Calculated properties

clean Pt(111) single-crystal surface, ordered monolayer of the thiol C6H5F9S (R-SH → RS* + ½ H2, R = 1H,1H,2H,2H-perfluorohexyl), 3 molecules per nm², 1 per cell by optB88-vdW on rev-vdW-DF2 geometries (remark: not checked against measurements) => reaction energy per molecule (from the uncoated surface and the gas, negative if favourable) -2.22 eV
reaction HCOOH* → HCO* + OH* on Ir(111) precovered with 2.5 Me-amd per nm², 1.61 nm² cell, Me-amd: N,N'-dimethylacetamidinate by harmonic transition-state theory on RPBE//rev-vdW-DF2 (remark: any barrier to entering the layer is left out) => log10 of the reaction probability per collision from the gas (300 °C, if the layer doesn't block it) -11.6
silicon nitride wet-etch step in which water, aided by NH₃, cleaves the Si-N bond of the model cluster Si(NH₂)₂(OH)-NH₂ in aqueous solution, 3 further explicit waters, etchant at 1 mol/L, direct path with no adduct by DLPNO-CCSD(T)/CBS//B3LYP-D4 plus ωB97M-V/SMD solvation (remark: this method missed its lab check; ωB97M-V's Si-N barriers are far below those from measured etch rates) => Gibbs energy barrier at 25 °C (largest rise from the reactants or any minimum reached first) 65.6 kJ/mol, log10 of the Eyring rate per bond in s⁻¹ (25 °C, 1 mol/L of etchant) 1.3
Ti₂AlN [#194], Fᵢ, most stable site, F next to 3 Al and 2 Ti, F taken from HF with release of H2 by RPBE on rescaled r2SCAN geometries (remark: not checked against measurements) => solution energy (without zero-point energy) 0.66 eV, solution energy (with zero-point energy from r2SCAN) 0.60 eV
transfer of Cl from Ti(N(CH₃)₂)2(NH₃)Cl₂* to the surface, giving Ti(N(CH₃)₂)2(NH₃)Cl* and Cl*, on N/Ti-terminated TiN(100) by r2SCAN+rVV10//rev-vdW-DF2 (remark: this method puts whole depositions too far uphill) => reaction energy (each species adsorbed separately) 0.88 eV
β-gallium sesquioxide, Te_O, charge +1, spin 1/2, on the O site with 3 Ga at a mean 1.91 Å, about Cs symmetry, nucleus: O with 4 Ga at 1.87 to 2.14 Å, 3.09 Å from the atom with the most spin by r2SCAN on HSE06 geometries (remark: this charge is never the stable one) => quadrupole coupling eQVzz/h of ¹⁷O -1.76 MHz, net spin on the atom (in its Voronoi cell) 0.023 electrons
glassy GeS₂, reaction Ge-S + HCl → Ge-Cl + H-S of one molecule with one Ge-S bond, at one 2.34 Å bond picked for a low transition state, with the attacked Ge bonded to 2 S, and the leaving S to 2 Ge at an angle of 83° to the bond by r2SCAN+rVV10 (remark: not checked against measurements; a learned potential made the glass) => energy of the molecule beside the bond before it reacts (relative to the free gas and the empty glass) -0.08 eV
amorphous Ga-Zn mixed oxide with a molar Ga-to-Zn ratio of 2:1, Zn atom (bonded to 4 O; 3.44 Å from the defect) at an O vacancy (charge 0; the missing O was bonded to 2 Ga and 1 Zn; nearest metals Ga at 1.6 Å, Zn at 1.8 Å, Ga at 2.3 Å, Ga at 2.5 Å and Zn at 3.4 Å) by r2SCAN (remark: not checked against measurements; a learned potential made the glass; with the core hole its sign may differ) => initial-state Zn 1s binding-energy shift (relative to its element's mean in the defect-free film) -0.15 eV, initial-state Zn 1s binding-energy shift (relative to the same atom without the defect) 0.01 eV
bixbyite In₂O₃(111) ALD starting surface with 3.4 bridging hydroxyls (OH) per nm², reaction O-H* + O-InMe2* → (O)2InMe* + CH4 (later ligand exchange; following O-H* + InMe3 → O-InMe2* + CH4; the grafted In is bonded to one O and one OH of the surface), 1.78 nm² cell by rev-vdW-DF2//r2SCAN+rVV10 (remark: not checked against measurements) => reaction energy (to the separated products, at the best site found) 0.23 eV
CdTe (F-43m) with P on 3.12% of the Te sites (4.5×10²⁰ cm⁻³), periodic array of neutral dopants, at the undoped r2SCAN+rVV10 lattice, no spin-orbit coupling by LAK on r2SCAN geometries (remark: the same calculation in HSE06 missed its lab check) => calculated change in the band gap (undoped host with as many holes in jellium) 0.007 eV, rise of the absorption edge (undoped host with as many holes in jellium) 0.257 eV, optical effective mass (undoped host with as many holes in jellium) 0.622 m_e, unscreened plasma energy (undoped host with as many holes in jellium) 1.00 eV
ferroelectric LiNbO3 [R3c], Mn on Nb's site by r2SCAN with HSE06 band edges (remark: this method missed its lab check on levels) => zero phonon line (hole capture at charge -2) 3.34 eV, relaxation energy (hole capture at charge -2) 0.99 eV, mean phonon energy (hole capture at charge -2) 76 meV, lower bound on the Huang Rhys factor (hole capture at charge -2) 13.0, classical barrier to nonradiative capture (hole capture at charge -2) 1.40 eV, emission width at 300 K (hole capture at charge -2) 0.68 eV
Cu substituting for Ni at the (101) twin boundary in MnP-type NiSi, 0.99 solute atoms per nm² by r2SCAN + Landauer transport (remark: this method missed its lab check on pure metals' clean boundaries; a lower structure may exist; may not be converged) => specific resistance added to the clean boundary's -0.35 fΩ m², specific resistance 1.32 fΩ m², mean electron reflection probability 45.2 %, Landauer conductance per area 0.3420 ×10¹⁵ S/m²